compound  symmetry  functional  remark  Pugh ratio (K/G)  P-wave velocity VP [km s⁻¹]  transverse elastic wave velocity vt [km s⁻¹]  average speed of sound [km s⁻¹]  Debye temperature θD [K]  lower limit of lattice thermal conductivity [W/mK]
Ga1 Pt1 Y2  P2_1/m  r2SCAN  metallic, and in good metals electrons carry most of the heat  3.20  3.88  1.82  2.05  215  0.52
Nb1 Pd1 Zn1  Cmcm  r2SCAN  metallic, and in good metals electrons carry most of the heat  2.61  5.08  2.56  2.87  344  0.92
Sc3Hf4ZrN8  R-3m  r2SCAN  metallic, and in good metals electrons carry most of the heat  1.36  7.25  4.42  4.88  643  1.8
Mg2 Mo1 O6 Ta1  P2_1/m  r²SCAN+U  -  2.12  6.83  3.68  4.10  551  1.6
Sc2C  P-3m1  r2SCAN  metallic, and in good metals electrons carry most of the heat  2.38  6.40  3.32  3.72  422  1.1
Sc3 Se1 Te1  P2_1/m  r2SCAN  metallic, and in good metals electrons carry most of the heat  2.13  4.78  2.57  2.87  302  0.69
Ag1 F7 Ru1  P2_1/c  r²SCAN+rVV10  -  2.61  2.86  1.44  1.62  202  0.56
Ag1 Nb1 S2  P6_3/mmc  r2SCAN  -  2.85  5.00  2.45  2.75  306  0.77
Ca1 Ir1 La3  P-1  r2SCAN  metallic, and in good metals electrons carry most of the heat  1.69  2.50  1.43  1.59  143  0.27
Al7 Au1 Sr2  P4mm  r2SCAN  metallic, and in good metals electrons carry most of the heat  1.65  5.28  3.06  3.40  363  0.82
Bi3 La2 Y1  P-3m1  r²SCAN+rVV10  metallic, and in good metals electrons carry most of the heat  1.72  3.51  2.01  2.23  204  0.39
TiTa  P21/m  r2SCAN  metallic, and in good metals electrons carry most of the heat  2.97  4.43  2.14  2.40  275  0.72
As2 Ba1 Cu6  P4/mmm  r2SCAN  metallic, and in good metals electrons carry most of the heat  2.78  3.93  1.94  2.18  253  0.66
NbRuPd  Cmcm  r2SCAN  metallic, and in good metals electrons carry most of the heat  3.76  5.37  2.38  2.69  322  0.91
Co1 F12 P2  P-1  r²SCAN+U+rVV10  -  1.56  3.94  2.31  2.57  344  0.97
Ba2Sc2O5  P4/mmm  r2SCAN  -  2.31  5.93  3.11  3.48  413  1.1
Ag1 Au5 Bi1  P4/mmm  r2SCAN  metallic, and in good metals electrons carry most of the heat  5.88  2.94  1.09  1.24  135  0.38
BaZnO2  R-3m  r2SCAN  -  4.37  4.01  1.68  1.90  201  0.52
La1 Mn4 Sn6  I-42m  r2SCAN  metallic, and in good metals electrons carry most of the heat  1.43  3.50  2.10  2.33  246  0.54
PtTl2  I4/mcm  r2SCAN  metallic, and in good metals electrons carry most of the heat  3.35  2.66  1.23  1.38  146  0.36
CaCrMnP2  I-4m2  r2SCAN  metallic, and in good metals electrons carry most of the heat  1.77  5.07  2.88  3.20  366  0.89
K3 O4 P1  Pnma  r2SCAN  -  2.01  5.19  2.84  3.16  368  0.92
C8H5NO6  C2/c  r²SCAN+rVV10  -  2.04  4.13  2.25  2.51  342  1.0
Ba1 Bi1 La1  I4/mmm  r²SCAN+rVV10  metallic, and in good metals electrons carry most of the heat  1.95  2.85  1.57  1.75  153  0.29